With PBEsol on HSE06 geometries, we obtain for Mo on a lattice site in Si-I (charge -1, spin 1/2, about D2d symmetry, nucleus: Si with 4 Si at 2.35 to 2.36 Å, 3.87 Å from the atom with the most spin, mean of 8 alike) a spin-up minus spin-down electron count in the atom's Voronoi cell of 0.005 electrons.